According to r2SCAN meta-GGA, orthorhombic Ca$_2$Ag$_4$Sn$_3$Ge (space group Amm2) has a formation energy per atom of -0.3 eV atom⁻¹.